tetragonal rutile SnO2 was studied in DFT (PBEsol), where its hole mass (harmonic mean over directions) equals 1.390 m_e.

Co4Bi2O9 (Pbam) was studied in PBE+U, where its largest spin moment on one atom equals 2.900 μB.

Within revTPSS, trirutile Ta2NiO6 (spin polarization neglected) (remark: doubtful: it includes the strain energy of another functional's geometry) is found to have an energy relative to the ferromagnetic start of 1067 meV per Ni atom.

Al2Co2Ti (I4/mmm) (ε_biax = +1% in the (001) plane) was studied in PET-OMat-S (machine-learned potential), where its volume equals 13.5 Å³ per atom.

graphite (C) (P63/mmc) (+1.12% shear strain between [1-100] and [11-20]) was studied in rVV10, where its mean distance to the nearest neighbour equals 1.421 Å, its shortest distance from C to its first shell of neighbours equals 1.421 Å and its longest distance from C to its first shell of neighbours equals 1.431 Å.

TaWS3Se (P3m1) was studied in PBE+D3(BJ), where its volume equals 18.7 Å³ per atom.

Within DFT (PBEsol), AlRuLa2O6 (I4/m) (ε_biax = -1% in the (001) plane) is found to have a net magnetic moment of 0.10 μB per atom.

Within DFT (PBEsol), Hf3Si3N8 (P-6) is found to have a computed smallest direct gap of 2.233 eV.

Within r²SCAN+rVV10, Pb2MgS2Se (P-3m1) (+2% biaxial strain in the (0001) plane) is found to have an energy relative to the unstrained cell of 5.367 meV/atom and a mean in-plane stress, positive in tension of 1.792 GPa.

CoZrH2 (Cmmm) was studied in DFT (PBE) (remark: doubtful: it includes the strain energy of another functional's geometry), where its formation energy equals -0.29 eV per atom.

AlGaSb2 (R3m) (ε_biax = -1.2% in the (0001) plane) was studied in PET-OMAD-S (machine-learned potential) (remark: without LO-TO splitting), where its highest zone-center phonon frequency equals 318 cm⁻¹.

SnSi6C7 (R3m) was studied in PBEsol+D3, where its hole mass (harmonic mean over directions) equals 0.587 m_e.

MnLi2O2 (P-3m1) (+1.5% strain along [0001], no Poisson relaxation) was studied in DFT (PBEsol), where its mean distance to the nearest neighbour equals 2.000 Å, its shortest distance from Li to its first shell of neighbours equals 1.940 Å and its longest distance from Li to its first shell of neighbours equals 2.073 Å.

Within DFT (PBE), B4PSb3 (Amm2) (remark: doubtful) is found to have a mean electron effective mass of 0.33 electron masses.

SnGe3O4 (Pm) was studied in SevenNet-l3i5 (machine-learned potential) (remark: doubtful: it includes the strain energy of another functional's geometry), where its formation energy equals -1.12 eV per atom.

Within DFT (PBEsol), Ta3N5 (Cmcm) is found to have a computed band gap of 1.11 eV.